formula; symmetry; system; functional; remark; result
Na2Hf3Cl8 (sodium hafnium chloride); R-3m, no. 166; -; PBE; -; calculated energy band gap 0.0 eV
Pb3Ti2SnO9 (lead titanium tin oxide); Pm, no. 6; -; PBEsol; -; ΔEf -2.1 eV/atom
ordered Ga0.75Al0.25N; P3m1, no. 156; +1% (10-10) biaxial strain; PBEsol; -; atomic volume 11 Å³ per atom
ordered ZrS0.5Se1.5; P-3m1, no. 164; P-3m1-type order, 25% pairs of dissimilar atoms; vdW-DF-cx; doubtful: it includes the strain energy of another functional's geometry; energy relative to the ordered P3m1 structure 0.023 meV atom⁻¹
InGaSSe; -; sheet, +2.4% uniaxial strain in its plane, at right angles to a shortest lattice vector; PBE; -; "mean NN distance 2.533 Å; vertical distance between the top and bottom atoms 5.012 Å; minimum first-shell distance around S 2.438 Å; longest S bond length in the first coordination shell 2.470 Å; in-plane strain perpendicular to the loading direction -0.539 %"
ordered Ge0.75Si0.25O2; C2/m, no. 12; ε = -2.4% along [100], all other strain components zero; GW (G0W0 from PBE); -; calculated energy band gap 5.0 eV
SnSb2Te4; -; two-dimensional structure, in-plane strain: +0.75%, biaxial; revPBE+D3; -; electron affinity (EA) 4.0 eV
ordered Sn0.5Ge0.5; P2, no. 3; -; LAK; -; DOS near EF (about ±0.4 eV) 0.364 states/eV per atom